When the reaction RuO(Me-amd)* → RuO* + Me-amd* on Ru(10-11) (Me-amd: N,N'-dimethylacetamidinate) is calculated with harmonic transition-state theory on optB88-vdW//rev-vdW-DF2 (remark: the same calculation in rev-vdW-DF2 missed its lab check on barriers), the log10 of the forward rate constant in s⁻¹ (200 °C) is 9.0, the log10 of the forward rate constant in s⁻¹ (300 °C) is 9.9, the log10 of the forward rate constant in s⁻¹ (400 °C) is 10.6 and the log10 of the backward rate constant in s⁻¹ (300 °C, per site at unit coverages) is 9.3. When CH3NH2* → CH2NH2* + H* on Mo(321) is calculated with harmonic transition-state theory on optB88-vdW//rev-vdW-DF2 (remark: the same calculation in rev-vdW-DF2 missed its lab check on barriers), the log10 of the forward rate constant in s⁻¹ (200 °C) is 5.9, the log10 of the forward rate constant in s⁻¹ (300 °C) is 7.0, the log10 of the forward rate constant in s⁻¹ (400 °C) is 7.7, the log10 of the backward rate constant in s⁻¹ (300 °C, per site at unit coverages) is 0.6 and the log10 of the reaction probability per collision from the gas (300 °C) is 0.0. When CHCOH* → CCOH* + H* on Ir(211) is calculated with harmonic transition-state theory on r2SCAN+rVV10//rev-vdW-DF2 (remark: the same calculation in rev-vdW-DF2 missed its lab check on barriers), the log10 of the forward rate constant in s⁻¹ (200 °C) is 7.6, the log10 of the forward rate constant in s⁻¹ (300 °C) is 8.6, the log10 of the forward rate constant in s⁻¹ (400 °C) is 9.4, the log10 of the backward rate constant in s⁻¹ (300 °C, per site at unit coverages) is 5.3 and the log10 of the reaction probability per collision from the gas (300 °C) is 0.0. When the surface reaction SiCl2CH3_ads → CH3_ads + SiCl2_ads on TaSi2(10-12), Si termination is calculated with harmonic transition-state theory on RPBE//rev-vdW-DF2, the log10 of the forward rate constant in s⁻¹ (200 °C) is 3.9, the log10 of the forward rate constant in s⁻¹ (300 °C) is 5.4, the log10 of the forward rate constant in s⁻¹ (400 °C) is 6.4 and the log10 of the backward rate constant in s⁻¹ (300 °C, per site at unit coverages) is 6.7. When the reaction Ta(N(CH3)2)2N* → Ta(N(CH3)2)N* + N(CH3)2* on N-terminated ε-TaN(10-11) is calculated with harmonic transition-state theory on RPBE//rev-vdW-DF2, the log10 of the forward rate constant in s⁻¹ (200 °C) is 3.0, the log10 of the forward rate constant in s⁻¹ (300 °C) is 4.8, the log10 of the forward rate constant in s⁻¹ (400 °C) is 6.1 and the log10 of the backward rate constant in s⁻¹ (300 °C, per site at unit coverages) is 5.4. We ran harmonic transition-state theory on rev-vdW-DF2 on the reaction CH3CH2OH* → CH3CH2O* + H* on Rh(111) precovered with 6.0 Cl per nm² (1.01 nm² cell) (remark: this method missed its lab check on clean surfaces' barriers) and found that its log10 of the forward rate constant in s⁻¹ (200 °C) is 3.7, its log10 of the forward rate constant in s⁻¹ (300 °C) is 5.3, its log10 of the forward rate constant in s⁻¹ (400 °C) is 6.5 and its log10 of the backward rate constant in s⁻¹ (300 °C, per site at unit coverages) is 8.4. When the loss of one H atom from adsorbed CCNH to the Ni/Si-terminated NiSi(111) surface, leaving CCN* and H* is calculated with harmonic transition-state theory on r2SCAN+rVV10//rev-vdW-DF2 (remark: the same calculation in rev-vdW-DF2 missed its lab check on barriers), the log10 of the forward rate constant in s⁻¹ (200 °C) is -0.5, the log10 of the forward rate constant in s⁻¹ (300 °C) is 2.0, the log10 of the forward rate constant in s⁻¹ (400 °C) is 3.7 and the log10 of the backward rate constant in s⁻¹ (300 °C, per site at unit coverages) is -0.8. When the reaction Si2H6* → SiH3SiH2* + H* on Si-terminated hexagonal MoSi2(10-11) is calculated with harmonic transition-state theory on optB88-vdW//rev-vdW-DF2 (remark: the same calculation in rev-vdW-DF2 missed its lab check on barriers; the saddle is mainly another motion than the bond's breaking), the log10 of the forward rate constant in s⁻¹ (200 °C) is 9.3, the log10 of the forward rate constant in s⁻¹ (300 °C) is 9.7, the log10 of the forward rate constant in s⁻¹ (400 °C) is 10.1 and the log10 of the reaction probability per collision from the gas (300 °C) is -1.4.